Computed values

At the r²SCAN level, RbMgBi (P4/nmm) shows a cell volume per atom of 36 Å³/atom.